DFT results

Si (Fd$\bar{3}$m), lithium interstitial at the 30° Shockley partial, Burgers vector 1/6⟨112⟩, line along ⟨110⟩, glide plane (111), core structure: glide set, with its core atoms paired along the line, one defect per 15.4 Å of line by HSE06 on r²SCAN geometries (remark: not checked against measurements) → stable q (core site, E$_F$ − E$_V$ = E$_g$/2) 1 e, lowest-formation-energy charge state in the bulk crystal, E$_F$ at midgap 1 e